Computed values

SevenNet-l3i5 (machine-learned potential) predicts that Cd6S5Te (P3m1) has a bulk modulus B of 49 GPa.
optB88-vdW gives PbFCl-type BaFCl a directional harmonic mean hole mass ⟨1/mh*⟩⁻¹ of 1.705 m_e.
CHGNet 0.3.0 (machine-learned potential) predicts that VS2 (Pa-3) (under biaxial strain of +2% in the (001) plane) has an E_strain of 7.355 meV atom⁻¹ and an average in-plane stress (tensile positive) of 2.803 GPa.
HSE03 predicts that a sheet of Cr4S3OBr4 (+1% biaxial strain in its plane) (remark: doubtful: the step to a band edge, which was taken from another method's bands, may not hold here) has an ionisation energy of 6.89 eV.